DFT results

When an O atom (bonded to 1 In and 2 Zn; 3.71 Å from the defect) at an O vacancy holding two H (charge 0; as two H on metals; the missing O was bonded to 2 In, 1 Ga and 1 Zn; nearest metals Zn at 2.0 Å, Ga at 2.4 Å, In at 2.5 Å, In at 2.5 Å and Ga at 3.3 Å) in a-InGaZnO4 at a low density of 4.75 g/cm³ is calculated with LAK on r2SCAN geometries (remark: such values missed their lab check; a learned potential made the glass), the quadrupole coupling C_Q of ¹⁷O is 4.43 MHz.